First-principles data

| Crystal | Symmetry | System | Functional | Density of states N(E) averaged over approximately E<sub>F</sub> ± 0.2 eV [states/eV per atom] |
|---|---|---|---|---|
| Mg2IrZn2 | C2/c | (001) surface, 13.2 Å film | GGA-PBEsol | 0.272 |
| InAu<sub>5</sub>Sb<sub>2</sub> | #11 | (100) face, film thickness 9.7 Å | HSE12s | 0.342 |